{"compound": "In4AuNi", "space_group": "P4/mmm, tetragonal", "system": "(101) face, 11.0 Å film", "method": "r2SCAN+rVV10", "density of states within about 0.2 eV of the Fermi energy [states/eV per atom]": 0.534}
{"compound": "BiSc2SbSe6", "space_group": "Cm, monoclinic", "method": "rVV10", "bulk elastic modulus [GPa]": 38}